{"compound": "bare W(110)", "system": "reaction [C5H13O2Si]* + Mo(CO)6 → [C5H13O2Si]Mo(CO)5* + CO at a full inhibitor layer of trimethoxy(propyl)silane (bound by Si(nPr)(OMe)3 → SiC5H13O2* + CH2O* + ½ H2; 2.0 per nm²), 1.48 nm² cell", "method": "optB88-vdW//r2SCAN+rVV10", "remark": "not checked against measurements", "reaction energy with the products still adsorbed, referenced to the separated reactants [eV]": 0.81}
{"compound": "surface reaction Al(CH3)Cl_ads → Al(CH3)_ads + Cl_ads on single-crystal Ru(0001)", "method": "optB88-vdW//rev-vdW-DF2", "remark": "this method puts whole depositions too far uphill", "energy change of the surface reaction, each species adsorbed on its own [eV]": -0.36}